We ran ωB97M-V//ωB97X-D3(BJ) on the vapor-phase oxidative addition of HF at the metal center of Ru(dmbd)(CO)2 leading to RuH(dmbd)F(CO)2 (dmbd: 2,3-dimethylbutadiene) and found that its Eckart tunnelling factor κ at 100 °C for the highest TS is 2.3, its Eckart tunnelling factor κ at 200 °C for the highest TS is 1.6, its Eckart tunnelling factor κ at 300 °C for the highest TS is 1.4 and its Eckart tunnelling factor κ at 400 °C for the highest TS is 1.3.
We ran r2SCAN+rVV10 on H2O2 on pristine cubic (bixbyite) In2O3(111) (non-dissociative adsorption, θ = 0.56 nm⁻²) (remark: at best metastable, as a reacted form is lower in r2SCAN+rVV10) and found that its adsorption-induced deformation energy of the surface is 0.09 eV, its distortion energy of the adsorbate, E_dist,ads is 0.12 eV, its interaction energy (E_int) of the distorted fragments, adsorbate and surface is -1.47 eV, its dispersion component of the adsorption energy from the nonlocal correlation functional is -0.18 eV, its zero-point energy change upon adsorption (ΔZPE) is 0.05 eV and its highest-frequency harmonic mode of the adsorbate is 3700 1/cm.
When Cd on Ga's site next to Zn on Ga's site in zinc-blende GaP in F-43m (charge -1, spin 1/2, about Cs symmetry, nucleus: Zn with 4 P at 2.34 to 2.39 Å, part of the defect, 2.36 Å from the atom with the most spin) is calculated with hybrid DFT (HSE06) (remark: the isotropic part lacks core polarization), the isotropic hyperfine coupling constant of ⁶⁷Zn is -16.6 MHz and the axial hyperfine parameter b(⁶⁷Zn) (where A∥ = a + 2b) is 3.04 MHz.
We ran r2SCAN+rVV10 on the band of the C-C stretch of CH bonded to two C and Hf (mixed with the bend of CH bonded to two C and Hf; 2 modes per cell) at the reacting site after the step O-H* + HfCp(NMe2)3 → O-Hf(C5H5)(NMe2)2* + HNMe2 on α-cristobalite SiO2(101) with 4.9 single silanols per nm² (1.6 nm² cell) (remark: not checked against measurements; the product may have lower forms) and found that its integrated IR absorption intensity per cell, polarised along the surface normal is 0.0 km/mol.
When the gas-phase silylation Pt(MeCp)(CH3)3 + SiHCl3 → Pt(SiCl3)(MeCp)(CH3)2 + CH4 is calculated with PBE0-D3(BJ)//ωB97X-D3(BJ) (remark: not checked against measurements), the ΔH_rxn at 298 K is -159.5 kJ mol⁻¹.
We ran PBEsol on HSE06 geometries on the complex formed by P replacing C and vanadium replacing Si in 4H-SiC (4H polytype, charge 0, spin 1, on the quasi-cubic site of C and the quasi-cubic site of Si, about C3v symmetry, nucleus: V with 4 C at 1.99 to 2.47 Å and 1 P at 2.28 Å, part of the defect and with the most spin) and found that its N↑ − N↓ in the atom's Voronoi cell is 1.521 electrons.
When an intermediate in the gas-phase protonolysis reaction Mo(NH2)3Cl2 + NH3 → Mo(NH2)4Cl + HCl (doublet, whose only reacting bonds are the old H-N and the new Mo-N, off the path) is calculated with r2SCAN-D4//ωB97X-D3(BJ) (remark: not checked against measurements), the H_rel (298 K, separated reactants as zero) is 7.7 kJ mol⁻¹.
When the etch step (*Ge)3GeF + HF(g) + NH3(g) → (*Ge)2GeF2 + *GeH + NH3(g) (HF breaking the Ge-Ge back bond, with NH3 as the proton's relay) on H-terminated Ge(111) (one H per surface Ge atom) (1.25 nm² slab model) is calculated with HSE06-D3(BJ)//r2SCAN+rVV10 (remark: not checked against measurements), the ΔE (separated reactants → separated products) is 0.46 eV.
We ran DFT (r2SCAN) on an In atom (bonded to 5 O; 2.75 Å from the defect) at an O vacancy (charge +2; the missing O was bonded to 3 In and 1 Zn; nearest metals In at 2.2 Å, In at 2.4 Å, Zn at 2.7 Å, In at 2.7 Å and Zn at 2.9 Å) in amorphous multicomponent oxide with In, Ga and Zn cations in a mole ratio of 3:1:1 (remark: such values missed their lab check, which had only other elements; a learned potential made the glass) and found that its ¹¹⁵In C_Q is -274 MHz and its electric-field-gradient (EFG) asymmetry η is 0.50.
We ran ωB97X-D3(BJ) on the gas-phase oxidative addition Cu(acac) + N2H4 → Cu(acac)(NH2)2 (acac: acetylacetonate) and found that its internuclear distance R(N–N) of the broken bond in the product structure is 2.51 Å, its Mayer BO of the ruptured N-N bond at the product geometry is 0.12, its new Cu–N bond length in the product is 1.83 Å, its Mayer bond order of the new Cu-N bond in the product is 0.96 and its net atomic charge of Cu in the product from Hirshfeld population analysis is 0.63 e.
When the reaction Zr* + 4 F* + 3 SiBr4(g) → ZrFBr3(g) + 3 SiFBr3(g) at the added Zr atom (originally bonded to 6 F) on β-ZrF4(100) with one extra ZrF4 unit (A = 1.54 nm² per surface cell) is calculated with rev-vdW-DF2//r2SCAN+rVV10 (remark: r2SCAN+rVV10 missed its lab check on which materials etch), the energy change of the overall reaction per etched atom is 0.56 eV.
We ran RPBE on In in fcc Rh at the Σ = 11 symmetric tilt boundary, GB plane (113), rotation axis [1-10] (one impurity atom per 0.84 nm²) (remark: the same calculation in r2SCAN missed its lab check) and found that its minimum segregation energy over all sites, relative to a substitutional site in bulk Rh (negative if bound) is -0.34 eV.